DFT results

We ran r²SCAN + SOC on Sr2CaTe3 (P-3m1) and found that its undoped carriers of each sign (900 K) is 1.2e+15 per cm³. When In3AsTeSe2 (Cm) is calculated with r²SCAN + SOC (remark: The undoped crystal's own electrons and holes change the coefficient by 10 μV/K or more up to 10¹⁹ per cm³ at 900 K, and the second set's often at heavier doping and lower temperature too. Those values hang on the gap, and on giving electrons and holes the same relaxation time. r2SCAN usually makes a gap too narrow. HSE06 gives these bands a gap of 1.10 eV), the undoped carriers of each sign (600 K) is 2.3e+16 per cm³ and the undoped carriers of each sign (900 K) is 4.7e+17 per cm³. When PrZn3P3 (P6_3/mmc) is calculated with r²SCAN + SOC (remark: The undoped crystal's own electrons and holes change the coefficient by 10 μV/K or more up to 10¹⁹ per cm³ at 300 K, up to 10²⁰ at 600 K and up to 10²⁰ at 900 K, and the second set's often at heavier doping and lower temperature too. Those values, of which some even have their sign reversed, hang on the gap, and on giving electrons and holes the same relaxation time. r2SCAN usually makes a gap too narrow. In the DFT code and without spin-orbit coupling, HSE06 gives these bands a gap of 0.46 eV), the undoped carriers of each sign (300 K) is 1.4e+18 per cm³, the undoped carriers of each sign (600 K) is 1.6e+19 per cm³ and the undoped carriers of each sign (900 K) is 4.7e+19 per cm³. When Hg3BeTe4 (P-43m) is calculated with r²SCAN + SOC (remark: The undoped crystal's own electrons and holes change the coefficient by 10 μV/K or more up to 10¹⁹ per cm³ at 600 K and up to 10¹⁹ at 900 K, and the second set's often at heavier doping and lower temperature too. Those values, of which some even have their sign reversed, hang on the gap, and on giving electrons and holes the same relaxation time. r2SCAN usually makes a gap too narrow. HSE06 gives these bands a gap of 0.63 eV), the undoped carriers of each sign (300 K) is 8.7e+15 per cm³, the undoped carriers of each sign (600 K) is 4.3e+17 per cm³ and the undoped carriers of each sign (900 K) is 2.2e+18 per cm³. When TaRhSi (Pnma) is calculated with HSE06 + SOC, the undoped carriers of each sign (300 K) is 5e+20 per cm³, the undoped carriers of each sign (600 K) is 5.8e+20 per cm³ and the undoped carriers of each sign (900 K) is 7e+20 per cm³. We ran r²SCAN + SOC on BaSrMgBi2 (Cmc2_1) (remark: The undoped crystal's own electrons and holes change the coefficient by 10 μV/K or more up to 10¹⁹ per cm³ at 600 K and up to 10¹⁹ at 900 K, and the second set's often at heavier doping and lower temperature too. Those values, of which some even have their sign reversed, hang on the gap, and on giving electrons and holes the same relaxation time. r2SCAN usually makes a gap too narrow. HSE06 gives these bands a gap of 0.32 eV) and found that its undoped carriers of each sign (300 K) is 2.5e+16 per cm³, its undoped carriers of each sign (600 K) is 1.1e+18 per cm³ and its undoped carriers of each sign (900 K) is 5.9e+18 per cm³. When CaPtGe2 (Immm) is calculated with r²SCAN + SOC (remark: The undoped crystal's own electrons and holes change the coefficient by 10 μV/K or more up to 10²¹ per cm³ at 300 K, up to 10²¹ at 600 K and up to 10²¹ at 900 K, and the second set's often at heavier doping and lower temperature too. Those values, of which some even have their sign reversed, hang on the overlap, and on giving electrons and holes the same relaxation time. HSE06 gives these bands no gap), the undoped carriers of each sign (300 K) is 3.9e+21 per cm³, the undoped carriers of each sign (600 K) is 3.9e+21 per cm³ and the undoped carriers of each sign (900 K) is 3.9e+21 per cm³. We ran HSE06 + SOC on MgCdTeSe (R3m) and found that its undoped carriers of each sign (900 K) is 1.4e+15 per cm³. We ran r²SCAN + SOC on orthorhombic ruthenium sesquisilicide (remark: The undoped crystal's own electrons and holes change the coefficient by 10 μV/K or more up to 10¹⁸ per cm³ at 900 K, and the second set's often at heavier doping and lower temperature too. Those values hang on the gap, and on giving electrons and holes the same relaxation time. HSE06 gives these bands a gap of 1.08 eV) and found that its undoped carriers of each sign (600 K) is 8.9e+16 per cm³ and its undoped carriers of each sign (900 K) is 1.5e+18 per cm³. We ran HSE06 + SOC on Ti3Pt4Sb4 (I-42m) and found that its undoped carriers of each sign (900 K) is 9e+16 per cm³. When TeSe2 (R-3m) is calculated with HSE06 + SOC, the undoped carriers of each sign (300 K) is 4.8e+16 per cm³, the undoped carriers of each sign (600 K) is 1.9e+18 per cm³ and the undoped carriers of each sign (900 K) is 9.3e+18 per cm³. We ran r²SCAN + SOC on AgHg2InSe4 (Cm) (remark: The undoped crystal's own electrons and holes change the coefficient by 10 μV/K or more up to 10¹⁹ per cm³ at 300 K, up to 10²⁰ at 600 K and up to 10²⁰ at 900 K, and the second set's often at heavier doping and lower temperature too. Those values, of which some even have their sign reversed, hang on the gap, and on giving electrons and holes the same relaxation time. r2SCAN usually makes a gap too narrow. HSE06 gives these bands a gap of 0.23 eV) and found that its undoped carriers of each sign (300 K) is 3.4e+18 per cm³, its undoped carriers of each sign (600 K) is 1.1e+19 per cm³ and its undoped carriers of each sign (900 K) is 2.2e+19 per cm³. We ran HSE06 + SOC on Ga3AsSe3 (Cm) and found that its undoped carriers of each sign (900 K) is 1.3e+16 per cm³. We ran r²SCAN + SOC on BaZrN2 (P4/nmm) and found that its undoped carriers of each sign (900 K) is 1.7e+16 per cm³. We ran r²SCAN + SOC on SrPdP2O7 (Imma) (remark: The undoped crystal's own electrons and holes change the coefficient by 10 μV/K or more up to 10¹⁹ per cm³ at 900 K, and the second set's often at heavier doping and lower temperature too. Those values hang on the gap, and on giving electrons and holes the same relaxation time. r2SCAN usually makes a gap too narrow. HSE06 gives these bands a gap of 2.55 eV) and found that its undoped carriers of each sign (600 K) is 1.1e+17 per cm³ and its undoped carriers of each sign (900 K) is 3.2e+18 per cm³. We ran r²SCAN + SOC on orthorhombic palladium disulfide (remark: The undoped crystal's own electrons and holes change the coefficient by 10 μV/K or more up to 10¹⁹ per cm³ at 300 K, up to 10²⁰ at 600 K and up to 10²⁰ at 900 K, and the second set's often at heavier doping and lower temperature too. Those values, of which some even have their sign reversed, hang on the gap, and on giving electrons and holes the same relaxation time. r2SCAN usually makes a gap too narrow. HSE06 gives these bands a gap of 0.86 eV) and found that its undoped carriers of each sign (300 K) is 8.1e+18 per cm³, its undoped carriers of each sign (600 K) is 4.8e+19 per cm³ and its undoped carriers of each sign (900 K) is 1.2e+20 per cm³. We ran HSE06 + SOC on La2Ti2O5S2 (I4/mmm) and found that its undoped carriers of each sign (900 K) is 6.7e+14 per cm³. We ran HSE06 + SOC on SnTeSe4 (C2/m) and found that its undoped carriers of each sign (300 K) is 1.7e+15 per cm³, its undoped carriers of each sign (600 K) is 5.8e+17 per cm³ and its undoped carriers of each sign (900 K) is 5.8e+18 per cm³. When ZrPdGe (Pnma) is calculated with HSE06 + SOC, the undoped carriers of each sign (300 K) is 8.9e+19 per cm³, the undoped carriers of each sign (600 K) is 1.3e+20 per cm³ and the undoped carriers of each sign (900 K) is 2.2e+20 per cm³. When filled skutterudite CeFe4P12 (Im-3) is calculated with r²SCAN + SOC (remark: The undoped crystal's own electrons and holes change the coefficient by 10 μV/K or more up to 10¹⁹ per cm³ at 600 K and up to 10²⁰ at 900 K, and the second set's often at heavier doping and lower temperature too. Those values hang on the gap, and on giving electrons and holes the same relaxation time. r2SCAN usually makes a gap too narrow), the undoped carriers of each sign (300 K) is 2.4e+16 per cm³, the undoped carriers of each sign (600 K) is 7.1e+18 per cm³ and the undoped carriers of each sign (900 K) is 6.1e+19 per cm³. We ran HSE06 + SOC on Bi2S3 (C2/m) and found that its undoped carriers of each sign (300 K) is 7.7e+13 per cm³, its undoped carriers of each sign (600 K) is 9.3e+16 per cm³ and its undoped carriers of each sign (900 K) is 1.4e+18 per cm³. When Li2SnSe3 (Cc) is calculated with r²SCAN + SOC, the undoped carriers of each sign (900 K) is 3.3e+15 per cm³. We ran r²SCAN + SOC on Hg3O2Cl2 (P21/c) (remark: The undoped crystal's own electrons and holes change the coefficient by 10 μV/K or more up to 10¹⁹ per cm³ at 600 K and up to 10²⁰ at 900 K, and the second set's often at heavier doping and lower temperature too. Those values, of which some even have their sign reversed, hang on the gap, and on giving electrons and holes the same relaxation time. r2SCAN usually makes a gap too narrow. HSE06 gives these bands a gap of 1.29 eV) and found that its undoped carriers of each sign (300 K) is 1.1e+15 per cm³, its undoped carriers of each sign (600 K) is 5.5e+17 per cm³ and its undoped carriers of each sign (900 K) is 5.5e+18 per cm³. We ran r²SCAN + SOC on Cu2SiSeS2 (Imm2) (remark: The undoped crystal's own electrons and holes change the coefficient by 10 μV/K or more up to 10¹⁹ per cm³ at 600 K and up to 10²⁰ at 900 K, and the second set's often at heavier doping and lower temperature too. Those values, of which some even have their sign reversed, hang on the gap, and on giving electrons and holes the same relaxation time. r2SCAN usually makes a gap too narrow. HSE06 gives these bands a gap of 1.26 eV) and found that its undoped carriers of each sign (300 K) is 2.4e+15 per cm³, its undoped carriers of each sign (600 K) is 8.9e+17 per cm³ and its undoped carriers of each sign (900 K) is 8.3e+18 per cm³.